Formula & Symmetry & Functional & Nearest neighbours (Au–Au) [Å] & Nearest neighbours (Au–In) [Å] & Nearest neighbours (Y–Au) [Å] \\
\hline
YAu₄In & Cmmm, #65 & r2SCAN & 2.93 & 2.97 & 2.97 \\